Computed values

Calculations on the (001) surface of Ni8Al [I4/mmm] (7.0 Å film) with HSE06 (remark: doubtful: it includes the strain energy of another functional's geometry) yield a surface energy of 1.78 J/m².
With LDA, we obtain for the (110) surface of Co5GeSi4 [P4/m] (13.6 Å film) (remark: doubtful: it includes the strain energy of another functional's geometry) a surface energy of 1.58 J/m².
With HSE06, we obtain for a (10-11) slab of Ba3Sr2In4 [P-3m1] (9.2 Å thin film) (remark: doubtful: it includes the strain energy of another functional's geometry) a surface energy of 0.48 J/m².
With vdW-DF2, we obtain for a (110) slab of Nb5Pd4As4 [I4/m] (14.8 Å thin film) (remark: doubtful: it includes the strain energy of another functional's geometry) a surface energy of 0.99 J/m².
Calculations on a (010) slab of Zr2TiC2 [C2/m] (4.7 Å thin film) with r2SCAN+SOC (remark: doubtful: it includes the strain energy of another functional's geometry) yield a surface energy of 1.76 J/m².
Calculations on a (100) slab of ThCr2Si2-type TbIr2Si2 (8.1 Å thin film) with PET-OMat-S (machine-learned potential) yield a surface energy of 1.96 J/m².
Calculations on a (100) slab of CaTaNO2 [I4/mcm] (5.4 Å thin film) with MACE-MPA-0 (machine-learned potential) yield a surface energy of 0.91 J/m².
Calculations on a (100) slab of FePd2Ni6 [C2/m] (10.2 Å thin film) with vdW-DF-cx (remark: doubtful: it includes the strain energy of another functional's geometry) yield a surface energy of 3.15 J/m².
Calculations on a (10-11) slab of Pd3Te4 [R-3m] (10.5 Å thin film) with r²SCAN yield a surface energy of 0.63 J/m².
With MS1, we obtain for a (101) slab of Sr3Ga2O6 [I4/mmm] (11.3 Å thin film) (remark: doubtful: it includes the strain energy of another functional's geometry) a surface energy of 0.77 J/m².
Calculations on a (001) slab of WMo2Si6 [Fmmm] (13.6 Å thin film) with HSE12+SOC (remark: doubtful: it includes the strain energy of another functional's geometry) yield a surface energy of 2.58 J/m².
With PBEsol, we obtain for a (110) slab of CaPb [P4/mmm] (15.1 Å thin film) a surface energy of 0.56 J/m².